First-principles data

Compound	Space group	Case	Method	Remark	Result
C<sub>6</sub>H<sub>14</sub>O<sub>5</sub>	C2	at 1.5 GPa	rVV10	-	lowest Γ-point phonon frequency excluding acoustic modes (imaginary reported as negative) 73.42 cm-1
Sn<sub>2</sub>LaKO<sub>6</sub>	P4/mmm	-	PBEsol	-	lowest Γ-point phonon frequency excluding acoustic modes (imaginary reported as negative) 35.67 cm-1
Zn<sub>5</sub>Cd<sub>2</sub>Se<sub>7</sub>	R3m	-	Stillinger-Weber (force field)	-	lowest Γ-point phonon frequency excluding acoustic modes (imaginary reported as negative) 27.81 cm-1
AlIr<sub>6</sub>Ti<sub>5</sub>	Immm	-	MACE-MPA-0 (machine-learned potential)	-	lowest Γ-point phonon frequency excluding acoustic modes (imaginary reported as negative) 63.96 cm-1
Sn<sub>2</sub>Ni<sub>2</sub>Sr	I4/mmm	-	PBEsol	-	lowest Γ-point phonon frequency excluding acoustic modes (imaginary reported as negative) -34.07 cm-1
TiMgBr<sub>6</sub>	R-3	-	PBEsol	-	lowest Γ-point phonon frequency excluding acoustic modes (imaginary reported as negative) 60.51 cm-1
HfV2N	P4/nmm	-	PET-OMat-S (machine-learned potential)	-	lowest Γ-point phonon frequency excluding acoustic modes (imaginary reported as negative) 94.90 cm-1
Co<sub>8</sub>W	I4/mmm	-	MACE-MPA-0 (machine-learned potential)	-	lowest Γ-point phonon frequency excluding acoustic modes (imaginary reported as negative) 120.3 cm-1
KSeO<sub>4</sub>	P-1	-	PBEsol	-	lowest Γ-point phonon frequency excluding acoustic modes (imaginary reported as negative) 45.87 cm-1; ε<sub>∞</sub> (isotropic average) 2.533; static refractive index n(0) averaged over directions 1.592
Zn<sub>2</sub>PbO<sub>3</sub>	Immm	-	HSEsol	-	lowest Γ-point phonon frequency excluding acoustic modes (imaginary reported as negative) -163.9 cm-1
Bi<sub>2</sub>KCs<sub>5</sub>	P-6m2	-	SevenNet-0 (machine-learned potential)	-	lowest Γ-point phonon frequency excluding acoustic modes (imaginary reported as negative) 20.64 cm-1
C10H5FN2	P-1	-	r2SCAN+D3(BJ)	-	lowest Γ-point phonon frequency excluding acoustic modes (imaginary reported as negative) 46.77 cm-1
WTiNa<sub>2</sub>N<sub>4</sub>	I-4	-	MACE-MPA-0 (machine-learned potential)	-	lowest Γ-point phonon frequency excluding acoustic modes (imaginary reported as negative) 120.6 cm-1
GaMn<sub>2</sub>Ti	P4/mmm	-	PBEsol	doubtful	lowest Γ-point phonon frequency excluding acoustic modes (imaginary reported as negative) 172.7 cm-1
NiPd<sub>4</sub>Co<sub>3</sub>	Pmm2	-	PBEsol	-	lowest Γ-point phonon frequency excluding acoustic modes (imaginary reported as negative) 53.75 cm-1
PbGe<sub>3</sub>	I-42d	-	PET-OMat-S (machine-learned potential)	-	lowest Γ-point phonon frequency excluding acoustic modes (imaginary reported as negative) 36.43 cm-1
C<sub>16</sub>H<sub>22</sub>Br<sub>6</sub>F<sub>2</sub>Sb<sub>2</sub>Sn	P-1	-	HSE06+D3(BJ)	-	lowest Γ-point phonon frequency excluding acoustic modes (imaginary reported as negative) 24.93 cm-1
Zn<sub>3</sub>FeLu<sub>4</sub>	P4/mmm	-	PET-OMat-S (machine-learned potential)	-	lowest Γ-point phonon frequency excluding acoustic modes (imaginary reported as negative) 40.04 cm-1
MgBa<sub>2</sub>SO<sub>6</sub>	Fm-3m	-	PBEsol	-	lowest Γ-point phonon frequency excluding acoustic modes (imaginary reported as negative) 146.0 cm-1; ε<sub>∞</sub> (isotropic average) 4.261; static refractive index n(0) averaged over directions 2.064; birefringence (n<sub>e</sub> − n<sub>o</sub>) 0.000
PbMgSe<sub>2</sub>	P4/mmm	-	SevenNet-0 (machine-learned potential)	-	lowest Γ-point phonon frequency excluding acoustic modes (imaginary reported as negative) 38.09 cm-1
PbAu<sub>2</sub>Ag	Cmc2<sub>1</sub>	-	HSE06	-	lowest Γ-point phonon frequency excluding acoustic modes (imaginary reported as negative) 29.74 cm-1
Ta<sub>4</sub>Li<sub>3</sub>KO<sub>12</sub>	Im-3	-	SevenNet-l3i5 (machine-learned potential)	-	lowest Γ-point phonon frequency excluding acoustic modes (imaginary reported as negative) 39.72 cm-1
Pt<sub>6</sub>HfY	P4/mmm	-	MACE-MPA-0 (machine-learned potential)	-	lowest Γ-point phonon frequency excluding acoustic modes (imaginary reported as negative) 83.78 cm-1
Al<sub>3</sub>Co<sub>6</sub>Y<sub>2</sub>B	P-6m2	-	MACE-MPA-0 (machine-learned potential)	-	lowest Γ-point phonon frequency excluding acoustic modes (imaginary reported as negative) 48.46 cm-1